optB86b-vdW gives RuZr3 (space group Immm) a near-Fermi-level density of states (DOS, window half-width ≈ 0.2 eV) of 0.996 states/eV per atom and an average electron speed at the Fermi level of 3.467 10⁵ m/s.

HSE06 predicts that CuRu4Nb3 (space group I4/mmm) ((001) plane strained biaxially by -1.2%) has a near-Fermi-level density of states (DOS, window half-width ≈ 0.2 eV) of 0.182 states/eV per atom.

r2SCAN+rVV10 gives YLaMg4 (space group F-43m) a near-Fermi-level density of states (DOS, window half-width ≈ 0.2 eV) of 0.926 states/eV per atom.

HISS gives CaIrRuGe2 (space group I-4m2) (on the lattice of CaCoRuGe2) a near-Fermi-level density of states (DOS, window half-width ≈ 0.2 eV) of 0.328 states/eV per atom.

r2SCAN-L predicts that VTa2HfC2 (space group Pm) (lattice fixed to that of TiTa2VC2) has a near-Fermi-level density of states (DOS, window half-width ≈ 0.2 eV) of 0.346 states/eV per atom.

LDA gives NiBa2SeO6 (space group Fm-3m) (remark: not the ground state) a near-Fermi-level density of states (DOS, window half-width ≈ 0.2 eV) of 0.554 states/eV per atom, an electron spin polarization in an energy window around EF of -71.45 % and a highest spin magnetic moment among all atomic sites of 1.363 μB.

HSE06 predicts that FeCo4Mn (space group P3m1) has a near-Fermi-level density of states (DOS, window half-width ≈ 0.2 eV) of 0.369 states/eV per atom, an electron spin polarization in an energy window around EF of -37.28 % and a highest spin magnetic moment among all atomic sites of 3.931 μB.

WC gives Ti3Ag (space group P4/mmm) a near-Fermi-level density of states (DOS, window half-width ≈ 0.2 eV) of 1.063 states/eV per atom and an average electron speed at the Fermi level of 1.929 10⁵ m/s.

LDA predicts that PtZr2Si2 (space group Immm) has a near-Fermi-level density of states (DOS, window half-width ≈ 0.2 eV) of 0.546 states/eV per atom.

r2SCAN gives Zr4CoPd (space group P4/mmm) a near-Fermi-level density of states (DOS, window half-width ≈ 0.2 eV) of 0.827 states/eV per atom, an electron spin polarization in an energy window around EF of 4.26 % and a highest spin magnetic moment among all atomic sites of 1.529 μB.

PBEsol predicts that CSi5 (space group I-4m2) has a near-Fermi-level density of states (DOS, window half-width ≈ 0.2 eV) of 0.066 states/eV per atom.

r2SCAN predicts that AlZnMgEu (space group F-43m) (under an applied pressure of 1.5 GPa) has a near-Fermi-level density of states (DOS, window half-width ≈ 0.2 eV) of 0.574 states/eV per atom, an average electron speed at the Fermi level of 4.670 10⁵ m/s, an electron spin polarization in an energy window around EF of 46.41 % and a highest spin magnetic moment among all atomic sites of 6.766 μB.

WC predicts that Heusler AlNi2Ta has a near-Fermi-level density of states (DOS, window half-width ≈ 0.2 eV) of 0.583 states/eV per atom and an average electron speed at the Fermi level of 3.646 10⁵ m/s.

MS0 predicts that Zr2ScAg (space group P4mm) has a near-Fermi-level density of states (DOS, window half-width ≈ 0.2 eV) of 1.204 states/eV per atom and an average electron speed at the Fermi level of 2.256 10⁵ m/s.

r2SCAN gives Heusler AlAu2Sc a near-Fermi-level density of states (DOS, window half-width ≈ 0.2 eV) of 0.428 states/eV per atom, an average electron speed at the Fermi level of 7.392 10⁵ m/s, an unscreened plasma energy averaged over polarisation directions of 6.284 eV and a product of resistivity and electron mean free path, averaged over directions of 10.29 10⁻¹⁶ Ω m².

optB88-vdW predicts that Nb3Au (space group P4/mmm) has a near-Fermi-level density of states (DOS, window half-width ≈ 0.2 eV) of 0.952 states/eV per atom and an average electron speed at the Fermi level of 3.697 10⁵ m/s.

HSE06 gives GaSrN (space group P4/nmm) a near-Fermi-level density of states (DOS, window half-width ≈ 0.2 eV) of 0.146 states/eV per atom.

r2SCAN gives MnNiRhTa (space group I-4m2) (remark: not the ground state) a near-Fermi-level density of states (DOS, window half-width ≈ 0.2 eV) of 0.654 states/eV per atom, an average electron speed at the Fermi level of 3.546 10⁵ m/s, an electron spin polarization in an energy window around EF of -40.19 % and a highest spin magnetic moment among all atomic sites of 3.671 μB.

r2SCAN predicts that Al2NiMg (space group Cmcm) has a near-Fermi-level density of states (DOS, window half-width ≈ 0.2 eV) of 0.338 states/eV per atom, an arithmetic mean of the Voigt and Reuss shear moduli of 48.72 GPa, a Hill Young's modulus EH of 124.9 GPa, a Poisson's ratio (Voigt–Reuss–Hill average) of 0.282, a speed of sound (longitudinal, polycrystalline) of 6.606 km s⁻¹ and a speed of sound (shear waves, polycrystal) of 3.642 km s⁻¹.

PBEsol gives Si7C (space group Amm2) a near-Fermi-level density of states (DOS, window half-width ≈ 0.2 eV) of 0.110 states/eV per atom.

PBEsol predicts that Pt2Co3Rh (space group P2/m) has a near-Fermi-level density of states (DOS, window half-width ≈ 0.2 eV) of 1.302 states/eV per atom, an electron spin polarization in an energy window around EF of -39.29 %, an arithmetic mean of the Voigt and Reuss shear moduli of 122.7 GPa, a Hill Young's modulus EH of 315.4 GPa, a highest spin magnetic moment among all atomic sites of 1.833 μB and a Poisson's ratio (Voigt–Reuss–Hill average) of 0.285.

HSE06 gives SrMgZnGa2 (space group I-4m2) (+0.75% biaxial strain in the (110) plane) a near-Fermi-level density of states (DOS, window half-width ≈ 0.2 eV) of 0.397 states/eV per atom, a strain energy per atom of 0.851 meV atom⁻¹ and a mean in-plane normal stress in the tension-positive convention of 0.695 GPa.

PBEsol gives WNiCuAl (space group F-43m) a near-Fermi-level density of states (DOS, window half-width ≈ 0.2 eV) of 1.022 states/eV per atom, an average electron speed at the Fermi level of 2.657 10⁵ m/s, an arithmetic mean of the Voigt and Reuss shear moduli of 40.86 GPa, a Hill Young's modulus EH of 115.2 GPa, an elastic stiffness coefficient c11 of 224.3 GPa and an elastic stiffness coefficient c12 of 204.2 GPa.

PBEsol+SOC predicts that Ti2Sn (space group P63/mmc) (at 12 GPa) (remark: doubtful: the average over energy may be far from the value at the Fermi level itself, and can even change the other way) has a near-Fermi-level density of states (DOS, window half-width ≈ 0.2 eV) of 0.539 states/eV per atom.

HSE06 gives W2Pd2TiHf (space group Imm2) a near-Fermi-level density of states (DOS, window half-width ≈ 0.2 eV) of 0.527 states/eV per atom.

PBEsol predicts that A15 IrTi3 ((001) plane strained biaxially by +1.2%) has a near-Fermi-level density of states (DOS, window half-width ≈ 0.2 eV) of 1.313 states/eV per atom, a strain energy per atom of 0.934 meV atom⁻¹ and a mean in-plane normal stress in the tension-positive convention of 1.121 GPa.

PBEsol gives Ru5Ti2W (space group Fmm2) a near-Fermi-level density of states (DOS, window half-width ≈ 0.2 eV) of 1.019 states/eV per atom.

LAK predicts that MoTa (space group Fd-3m) has a near-Fermi-level density of states (DOS, window half-width ≈ 0.2 eV) of 0.780 states/eV per atom and an average electron speed at the Fermi level of 6.145 10⁵ m/s.

TM predicts that CoRu2W (space group P4/mmm) has a near-Fermi-level density of states (DOS, window half-width ≈ 0.2 eV) of 0.850 states/eV per atom and an average electron speed at the Fermi level of 3.946 10⁵ m/s.

HISS+SOC predicts that Co3PtRu2Ta2 (space group C2/m) has a near-Fermi-level density of states (DOS, window half-width ≈ 0.2 eV) of 0.224 states/eV per atom.

PBEsol predicts that SbAlPAs (space group Cc) (lattice fixed to that of TlAlPAs) has a near-Fermi-level density of states (DOS, window half-width ≈ 0.2 eV) of 0.341 states/eV per atom.

rVV10 gives HfZr2Se3Te3 (space group P3m1) (at 3 GPa) a near-Fermi-level density of states (DOS, window half-width ≈ 0.2 eV) of 0.283 states/eV per atom.